According to DD-PBE0 on HSE06 geometries, a Ga–C defect pair (Ga_Zr–C_O) in monoclinic ZrO2 (q = 0, S = 1/2, 3-fold coordinated O site with a mean Zr–O distance of 2.09 Å, approximate C1 symmetry) (remark: this charge is never the stable one) has a net spin on all the C atoms of 0.72 electrons, a net spin on all the Ga atoms of 0.01 electrons, a net spin on all the O atoms of 0.21 electrons and a net spin on all the Zr atoms of 0.06 electrons. According to PBEsol, the band of the Hf-N stretch of N bonded to two C and Hf (mixed with the N-C stretch of CH2 bonded to C and N; the 2nd highest in wavenumber of 3 such; one mode per cell) at the reacting site after the step O-H* + Hf(NEtMe)4 → O-Hf(NEtMe)3* + HNEtMe on OH/H-terminated Ge(100)-(2×1) (one of each per dimer, all OH on the same side of the dimer row) (slab model with a cell area of 1.3 nm²) (remark: not checked against measurements; the product may have lower forms; rough, from few k-points) has an infrared intensity (per cell, summed over both in-plane directions) of 41 km/mol. At the rev-vdW-DF2 level, Al(CH3)Cl2 on the (101) face of Al/Cu-terminated θ-CuAl2 (remark: this method missed its lab check on binding energies) shows a harmonic free energy of adsorption at 10 Pa (200 °C) of -0.12 eV, a harmonic free energy of adsorption at 10 Pa (300 °C) of 0.14 eV and a harmonic free energy of adsorption at 10 Pa (400 °C) of 0.39 eV. At the r²SCAN+rVV10//rev-vdW-DF2 level, SiHCl3 on Ru/Si-terminated RuSi(110) (CsCl type) with 14.4 Si/nm² precoverage (periodic surface cell of 0.97 square nanometres) (remark: the same calculation in rev-vdW-DF2 missed its lab check on clean surfaces; an adsorbed state may be short-lived; it may split as it lands; it binds differently on the clean surface) shows a change in adsorption energy from the clean surface (positive if weaker) of 0.10 eV. According to HSE06 on r²SCAN geometries, an O atom (bonded to 2 In and 1 Zn; 3.06 Å from the defect) at an O vacancy (charge +2; the missing O was bonded to 2 In, 1 Ga and 1 Zn; nearest metals Ga at 1.6 Å, Zn at 1.9 Å, In at 2.5 Å, In at 2.7 Å and In at 3.3 Å) in amorphous InGaZnO_x (In/Ga/Zn molar ratio 2/1/2) (remark: such values missed their lab check; a learned potential made the glass; includes a lasting rearrangement of the glass) has a quadrupole coupling C_Q of ¹⁷O of 5.49 MHz. At the HSE06 ΔSCF on r²SCAN geometries level, a Ga atom (neighbours O at 1.85, 1.87, 2.11 and 2.16 Å; H at 1.60 Å; nearest metal Ga at 3.30 Å; 1.6 Å from the defect) at an O vacancy holding one H (charge +1; as H on metal; the missing O was bonded to 2 In and 2 Ga; nearest metals Ga at 1.9 Å, Ga at 2.4 Å, In at 2.4 Å, In at 2.8 Å and In at 3.4 Å) in amorphous InGaZnO_x (In/Ga/Zn molar ratio 2/3/1) (remark: not checked against measurements; a learned potential made the glass; without the cell's charged background, about 0.2 eV higher per unit of positive charge) shows a core-level Ga 2p binding-energy shift (relative to its element's mean in the defect-free film) of 0.17 eV. At the r2SCAN level, an O atom (bonded to 3 Ga; 3.99 Å from the defect) at an O vacancy (charge +2; the missing O was bonded to 3 Ga; nearest metals Ga at 1.9 Å, Ga at 2.1 Å, Ga at 2.4 Å, Ga at 3.1 Å and In at 3.3 Å) in amorphous In-Ga-O with In:Ga = 1:2 (remark: not checked against measurements; a learned potential made the glass; without the cell's charged background, about 0.2 eV higher per unit of positive charge; with the core hole its sign may differ) shows an initial-state O 1s binding-energy shift (relative to its element's mean in the defect-free film) of -0.10 eV and an initial-state O 1s binding-energy shift (relative to the same atom without the defect) of -0.11 eV. At the HSE06 level, Pd on the Ge site in rutile GeO2 (space group P42/mnm, No. 136) (charge -1, spin 1/2, about C2h symmetry, nucleus: Ge with 6 O at 1.80 to 1.92 Å, 3.47 Å from the atom with the most spin, mean of 4 alike) (remark: the isotropic part lacks core polarization) shows an isotropic ⁷³Ge hyperfine coupling a of -6.93 MHz and an axial ⁷³Ge hyperfine coupling b (A∥ = a + 2b) of -0.38 MHz. According to r2SCAN, a Ga atom (neighbours O at 1.91, 1.96, 1.98 and 2.05 Å; H at 1.58 Å; nearest metal Ga at 2.91 Å; 1.58 Å from the defect) at an O vacancy with one H 2.2 Å away (charge -1; as H on metal; the missing O was bonded to 3 Ga; the metals nearest to the vacant site are Ga at 1.5 Å, Ga at 1.6 Å, Ga at 2.2 Å, In at 3.2 Å and Ga at 3.4 Å) in amorphous In-Ga-O with In:Ga = 1:5 (remark: not checked against measurements; a learned potential made the glass; metals trap two of the electrons, and in HSE06 such forms are almost never as stable as charge +1; without the cell's charged background, about 0.2 eV higher per unit of positive charge; with the core hole its sign may differ) has an initial-state Ga 1s binding-energy shift (relative to its element's mean in the defect-free film) of -0.08 eV and an initial-state Ga 1s binding-energy shift (relative to the same atom without the defect) of -0.55 eV. According to r2SCAN, Hf0.5Zr0.5O2, tetragonal, S.G. P42/nmc, cation sites 6.25% Zn and 6.25% W (no applied stress, one SQS realization with cell contents Hf14Zr14Zn2W2O64) (remark: the same calculation in r2SCAN+rVV10 missed its lab check; the tetragonal cell is distorted, and is tetragonal only on average; the cell is held, and may deform if free; linear only in small fields; functionals disagree widely) has a mean static permittivity (at fixed strain) of 34.2, a lowest principal static permittivity (at fixed strain) of 19.0, a middle principal static permittivity (at fixed strain) of 36.0 and a highest principal static permittivity (at fixed strain) of 47.4. At the ωB97X-D3(BJ) level, the gas-phase protolysis MoCp2Cl2 + HI → MoCpCl2I + CpH shows a transition-state entropy at 298 K and 1 bar (relative to the separated reactants, singlet path, step 2 of 2) of -163.5 J/(mol K) and a zero-point contribution to the transition-state enthalpy (relative to the separated reactants, singlet path, step 2 of 2) of 15.6 kJ/mol. At the LAK ΔSCF on r²SCAN geometries level, a Zn atom (neighbours O at 1.93, 1.98, 1.99 and 2.02 Å; nearest metal In at 2.93 Å) in amorphous InGaZnO_x (In/Ga/Zn molar ratio 3/2/1) (sample 7, generated by quenching, no defect introduced) (remark: not checked against measurements; a learned potential made the glass) shows a core-level Zn 2p binding-energy shift (relative to its element's mean in the defect-free film) of 0.24 eV. At the LAK on r²SCAN geometries level, heavily Mn-doped In2O3 (Ia-3) with 3.12% substitution on the In sublattice (9.5×10²⁰ cm⁻³) (periodic supercell, dopant charge state q = 0, site next to 6 O, undoped r2SCAN cell parameters, site point group 2, SOC not included) (remark: not checked against measurements; another form is close in energy, and other methods may prefer it) shows a computed mean energy of the lowest majority-spin impurity band in the gap (above the valence band edge) of 0.12 eV, a computed bottom of the lowest majority-spin impurity band in the gap (above the valence band edge) of 0.08 eV, a computed top of the lowest majority-spin impurity band in the gap (above the valence band edge) of 0.17 eV, a filling of the lowest majority-spin impurity band in the gap of 100 %, a share on Mn of the lowest majority-spin impurity band in the gap of 29 % and a share on Mn's neighbors of the lowest majority-spin impurity band in the gap of 32 %. According to r2SCAN, interstitial H (charge +1) in amorphous In-Ga-Zn oxide (In:Ga:Zn = 2:2:1) (remark: not checked against measurements; a learned potential made the glass; with the core hole its sign may differ; some sites include a lasting rearrangement of the glass) has a scatter (1σ) of the initial-state O 1s binding-energy shift (among 33 sites, each averaged over the O other than a hydroxyl's within 4 Å of the defect, relative to the same atoms without it) of 0.07 eV. According to r²SCAN+rVV10, the band of the bend of CH bonded to two C and Ru (the 6th highest in wavenumber of 6 such; 3 modes per cell) at the reacting site after the step Ru(EtCp)2 → C14H17Ru* + H* (Ru(EtCp)2 dissociates at a C-H bond of an ethyl's CH3) on Ir(111)-(2×2)-O (fcc hollow, 1/4 ML) (slab model with a cell area of 1.0 nm²) (remark: such values missed their lab check in r2SCAN+rVV10; the product may have lower forms) has a harmonic wavenumber of the band's lowest mode of 811 cm-1 and a harmonic wavenumber of the band's highest mode of 826 cm-1. According to RPBE//r²SCAN+rVV10, the reaction Ag* + PMe3(g) → Ag(PMe3)* at a top Ag atom (originally bonded to 4 Cl) on AgCl (100) (in-plane supercell area: 1.81 nm2) (remark: not checked against measurements; the whole slab distorted, so it may not be the real surface) has a reaction energy of the ligand's uptake of -0.32 eV.